First-principles data

the transition state of the gas-phase ligand exchange WCl6 + AlI3 → WCl5I + AlClI2, singlet path | ωB97X-D3(BJ) | magnitude of the imaginary wavenumber: 57 cm^-1 | Hirshfeld fragment charge (first reactant): 0.29 e
cubic Na2CdPb (F-43m), r2SCAN-optimized geometry | LAK + Boltzmann transport with a constant mean free path (remark: the same calculation in r2SCAN missed its lab check) | ordinary Hall coefficient R_0 in the weak-field limit at 295 K (negative for electron-like carriers): -26.5 ×10⁻¹⁰ m³/C
B1 zirconium mononitride, sulfur–vacancy pair moving on the nitrogen sublattice, path: the lowest for long-range travel | PBEsol (remark: a rival form or path lies close; not checked against measurements) | migration energy E_m at ΔV/V_0 = -1.5% (hydrostatic): 4.017 eV | migration energy E_m at ΔV/V_0 = +1.5% (hydrostatic): 3.823 eV | migration energy at -2% biaxial strain in the (001) plane for the most favorable orientation: 3.683 eV | migration energy at +2% biaxial strain in the (001) plane for the most favorable orientation: 3.088 eV | diffusion barrier for the most favourable orientation under uniaxial [100] loading, strain -1%: 3.691 eV | diffusion barrier for the most favourable orientation under uniaxial [100] loading, strain +1%: 3.736 eV
GaN(0001), with three Cl for every four top Ga atoms, etch step *GaCl2 + *N + HF(g) + HF(g) → *GaCl2-F + *N-H + HF(g) (HF splitting its H-F bond over GaCl2 and N, with a second HF as the proton's relay), 1.05 nm² supercell | r2SCAN+rVV10 (remark: other bonds change too; the polar slab has an unscreened field; the saddle covers only a later part of the step) | ZPE(TS) − ZPE(adsorbed state): -0.04 eV | ZPVE correction to the saddle-point energy relative to isolated reactants: 0.04 eV
hydroxylated monoclinic HfO2(-111), with 2.3 terminal OH and 2.3 bridging OH per nm², band of the torsion of CH3 bonded to Si (one mode per cell) at the reacting site after the step O-H* + SiMe2(NMe2)2 → O-SiMe2(NMe2)* + HNMe2, 1.3 nm² cell | r2SCAN+rVV10 (remark: the product may have lower forms; less sure, as it couples to atoms that were held) | contribution of the assigned motion to the band: 66 %
one Nb atom on free-standing monolayer 1T-ZrS2 with one S vacancy in the upper face | rev-vdW-DF2 on r2SCAN+rVV10 geometries (remark: the same calculation in r2SCAN+rVV10 missed its lab check) | adsorption energy at the most stable site, relative to the isolated atom (positive = bound): 5.99 eV | energy at the top of the pass-through barrier, relative to the atom far from the sheet: -4.01 eV | energy change from an adatom on the pristine sheet to the most stable site: -0.21 eV | energy at the top of the pass-through path measured from the adatom state on the pristine monolayer: 1.78 eV
amorphous Si3N4 with surface densities of 4.3 NH2 and 4.3 NH per nm², reaction N-H* + Ru(EtCp)2 → N-Ru(EtCp)* + EtCpH (Ru(EtCp)2 = bis(ethylcyclopentadienyl)ruthenium) at a full inhibitor layer of butyltrihydroxysilane (bound by Si(nBu)(OH)3 + NH2* → SiC4H11O3* + NH3; 3.4 per nm²), less one molecule per cell,, surface cell area 1.16 nm² | r2SCAN+rVV10 (remark: not checked against measurements; its edge-sharing tetrahedra may be unusually reactive; one patch of a glass that a learned potential made; the reference layer relaxed to a lower form; the separated products may be too high; the slab has a lower form) | net reaction energy with reactants and products at infinite separation: 2.35 eV
Al(iPr-amd) adsorbed on Al-terminated θ-CuAl2(001), iPr-amd: N,N'-diisopropylacetamidinate | rev-vdW-DF2 (remark: this method missed its lab check) | E_f (vs. Al(s), CH4(g), NH3(g), H2(g)): 5.17 eV